Simulation summary

FrNiAlF6 [No. 74] | r²SCAN+U shifted to the HSE06 gap | refractive index n (λ → ∞): 1.51 | optical permittivity ε_opt: 2.27 | RI at 589 nm: 1.52 | Δn(λ → ∞): 0.007 | birefringence at 589 nm: 0.008 | Abbe value: 92
C24H28Co2 [No. 2] | r²SCAN+rVV10 shifted to the HSE06 gap | refractive index n (λ → ∞): 1.88 | optical permittivity ε_opt: 3.52 | RI at 589 nm: 1.99 | Δn(λ → ∞): 0.367 | birefringence at 589 nm: 0.569 | direct absorption edge (α = 1 μm⁻¹): 2.65 eV
CsDy(SO4)2 [No. 147] | r²SCAN shifted to the HSE06 gap | refractive index n (λ → ∞): 1.55 | optical permittivity ε_opt: 2.40 | RI at 589 nm: 1.56 | Δn(λ → ∞): 0.013 | birefringence at 589 nm: 0.013 | Abbe value: 71
Cd(NO3)2·4H2O [No. 43] | r²SCAN+rVV10 shifted to the HSE06 gap | refractive index n (λ → ∞): 1.59 | optical permittivity ε_opt: 2.53 | RI at 589 nm: 1.61 | Δn(λ → ∞): 0.107 | birefringence at 589 nm: 0.113 | Abbe value: 49
AcRhTcO6 [P312] | r²SCAN shifted to the HSE06 gap | refractive index n (λ → ∞): 3.02 | optical permittivity ε_opt: 9.13 | RI at 589 nm: 1.92 | Δn(λ → ∞): 0.862 | birefringence at 589 nm: 0.623 | direct absorption edge (α = 1 μm⁻¹): 1.29 eV
PbCu2O2 [No. 15] | r²SCAN shifted to the HSE06 gap | refractive index n (λ → ∞): 2.67 | optical permittivity ε_opt: 7.12 | RI at 589 nm: 2.99 | Δn(λ → ∞): 0.118 | birefringence at 589 nm: 0.194 | direct absorption edge (α = 1 μm⁻¹): 2.40 eV
AgTcBr5 [No. 15] | r²SCAN+rVV10 shifted to the HSE06 gap | refractive index n (λ → ∞): 2.50 | optical permittivity ε_opt: 6.26 | RI at 589 nm: 3.15 | Δn(λ → ∞): 0.136 | birefringence at 589 nm: 0.273 | direct absorption edge (α = 1 μm⁻¹): 1.54 eV
KCuCrF6 [P21/c] | r²SCAN+U shifted to the HSE06 gap | refractive index n (λ → ∞): 1.50 | optical permittivity ε_opt: 2.26 | RI at 589 nm: 1.52 | Δn(λ → ∞): 0.050 | birefringence at 589 nm: 0.056 | Abbe value: 48
PbMn5Cl12 [C2/m] | r²SCAN+U+rVV10 shifted to the HSE06 gap | refractive index n (λ → ∞): 1.86 | optical permittivity ε_opt: 3.48 | RI at 589 nm: 1.90 | Δn(λ → ∞): 0.062 | birefringence at 589 nm: 0.067 | Abbe value: 34
CaAcMo2O8 [No. 82] | r²SCAN+U shifted to the HSE06 gap | refractive index n (λ → ∞): 2.16 | optical permittivity ε_opt: 4.68 | RI at 589 nm: 2.16 | Δn(λ → ∞): 0.044 | birefringence at 589 nm: 0.110 | direct absorption edge (α = 1 μm⁻¹): 1.46 eV
Na2Mg2SbP [P4mm] | r²SCAN shifted to the HSE06 gap | refractive index n (λ → ∞): 2.72 | optical permittivity ε_opt: 7.41 | RI at 589 nm: 3.14 | Δn(λ → ∞): 0.044 | birefringence at 589 nm: 0.103 | direct absorption edge (α = 1 μm⁻¹): 2.05 eV
HgCr2O7 [P32] | r²SCAN+rVV10 shifted to the HSE06 gap | refractive index n (λ → ∞): 2.26 | optical permittivity ε_opt: 5.11 | RI at 589 nm: 2.39 | Δn(λ → ∞): 0.040 | birefringence at 589 nm: 0.035 | Abbe value: 13
AgBiO(SeO4) [No. 15] | r²SCAN shifted to the HSE06 gap+SOC | refractive index n (λ → ∞): 2.20 | optical permittivity ε_opt: 4.83 | RI at 589 nm: 2.34 | Δn(λ → ∞): 0.415 | birefringence at 589 nm: 0.563 | direct absorption edge (α = 1 μm⁻¹): 1.67 eV
Y4N2SeS2 [C2/m] | r²SCAN shifted to the HSE06 gap | refractive index n (λ → ∞): 2.40 | optical permittivity ε_opt: 5.78 | RI at 589 nm: 2.54 | Δn(λ → ∞): 0.039 | birefringence at 589 nm: 0.058 | direct absorption edge (α = 1 μm⁻¹): 3.30 eV
cubic Sc2O3 [No. 206] | r²SCAN shifted to the HSE06 gap | refractive index n (λ → ∞): 1.98 | optical permittivity ε_opt: 3.91 | RI at 589 nm: 2.01 | Abbe value: 41 | direct absorption edge (α = 1 μm⁻¹): 6.26 eV | theoretical absorption onset energy minus bandgap: 0.56 eV; vs observed: refractive index = 1.994 (at 589 nm), electronic permittivity = 4 (square of refractive index)
LaBSe3 [P21/c] | r²SCAN shifted to the HSE06 gap | refractive index n (λ → ∞): 2.78 | optical permittivity ε_opt: 7.73 | RI at 589 nm: 3.22 | Δn(λ → ∞): 0.386 | birefringence at 589 nm: 0.834 | direct absorption edge (α = 1 μm⁻¹): 2.26 eV
BiBr2F [No. 71] | r²SCAN shifted to the HSE06 gap+SOC | refractive index n (λ → ∞): 2.26 | optical permittivity ε_opt: 5.09 | RI at 589 nm: 2.47 | Δn(λ → ∞): 0.634 | birefringence at 589 nm: 0.828 | direct absorption edge (α = 1 μm⁻¹): 2.71 eV
LaHfSbO6 [No. 149] | r²SCAN shifted to the HSE06 gap | refractive index n (λ → ∞): 1.90 | optical permittivity ε_opt: 3.62 | RI at 589 nm: 1.93 | Δn(λ → ∞): 0.060 | birefringence at 589 nm: 0.064 | Abbe value: 44
Ba2IrO4 [P21/c] | r²SCAN shifted to the HSE06 gap | refractive index n (λ → ∞): 2.13 | optical permittivity ε_opt: 4.52 | RI at 589 nm: 2.27 | Δn(λ → ∞): 0.177 | birefringence at 589 nm: 0.241 | direct absorption edge (α = 1 μm⁻¹): 2.33 eV
Mn2PtSe6 [No. 12] | r²SCAN+rVV10 shifted to the HSE06 gap | refractive index n (λ → ∞): 4.33 | optical permittivity ε_opt: 18.8 | RI at 589 nm: 3.60 | Δn(λ → ∞): 0.856 | birefringence at 589 nm: 0.729 | direct absorption edge (α = 1 μm⁻¹): 0.73 eV
ZnS [No. 156] | r²SCAN shifted to the HSE06 gap | refractive index n (λ → ∞): 2.28 | optical permittivity ε_opt: 5.21 | RI at 589 nm: 2.37 | Δn(λ → ∞): 0.007 | birefringence at 589 nm: 0.008 | Abbe value: 20; vs observed: ZnS (cubic, F-43m): electronic permittivity = 5.13; ZnS (phase not stated): refractive index = 2.35 (at 589 nm, 293 K); ZnS (wurtzite, P63mc): size of the birefringence = 0.004 (single crystal, at 1400 nm)
Cs2RbCdF5 [No. 71] | r²SCAN shifted to the HSE06 gap | refractive index n (λ → ∞): 1.51 | optical permittivity ε_opt: 2.27 | RI at 589 nm: 1.52 | Δn(λ → ∞): 0.008 | birefringence at 589 nm: 0.008 | Abbe value: 74
Ca2AgPuO6 [No. 12] | r²SCAN shifted to the HSE06 gap | refractive index n (λ → ∞): 2.47 | optical permittivity ε_opt: 6.10 | RI at 589 nm: 2.21 | Δn(λ → ∞): 0.370 | birefringence at 589 nm: 0.212 | direct absorption edge (α = 1 μm⁻¹): 1.73 eV
TlPH2Se2 [No. 12] | r²SCAN+rVV10 shifted to the HSE06 gap | refractive index n (λ → ∞): 2.49 | optical permittivity ε_opt: 6.18 | RI at 589 nm: 2.71 | Δn(λ → ∞): 0.307 | birefringence at 589 nm: 0.340 | direct absorption edge (α = 1 μm⁻¹): 2.58 eV